PBEsol gives NbSn2Te6 (No. 12) (in the NbPt2Te6 lattice) a mean nearest-neighbour distance of 2.778 angstrom and an average distance from the Sn site to its 6 nearest neighbors of 2.894 angstrom.
PBEsol gives Pt5AgCu3Al3 (No. 10) ((100) biaxial strain, ε = -3%) an a of 5.710 angstrom, a lattice parameter b of 3.456 angstrom, a c-axis length of 8.483 angstrom, a crystallographic density D_x of 13.99 g cm⁻³, a mean nearest-neighbour distance of 2.574 angstrom and a shortest Ag nearest-neighbour distance of 2.567 angstrom.
rev-vdW-DF2 gives Pb5C3Ge2 (No. 156) (under 3 GPa pressure) a volume per atom of 23.2 Å³ per atom.
HSE06 gives hexagonal diamond Si (P63/mmc) (+2.4% biaxial strain in the (0001) plane) a computed bandgap of 0.94 eV. Experiment gives unstrained Si (4H, P63/mmc) an optical gap of 1.2 eV (single crystal).
PBEsol predicts that yttrium niobate (No. 119) (remark: doubtful) has an effective mass of electrons of 0.46 mₑ.
PBE gives HfCoNiSi2 (No. 119) ([001] axis strained uniaxially by +1.5%) an a of 3.715 angstrom, a c-axis length of 9.841 angstrom, a crystallographic density D_x of 8.616 g cm⁻³, a mean nearest-neighbour distance of 2.386 angstrom, a shortest Co nearest-neighbour distance of 2.264 angstrom and a maximum distance from Co to its first-shell neighbors of 2.264 angstrom.
PET-OMAD-S (machine-learned potential) predicts that GaInAsSb (P3m1) (+1.5% biaxial strain in the (0001) plane) has a strain energy of 3.698 meV per atom and a half-trace of the in-plane stress tensor (compression negative) of 1.393 GPa.
vdW-DF-cx gives TiNbCu4 (F-43m) a DOS within ~0.2 eV of E_F of 1.648 states/eV per atom.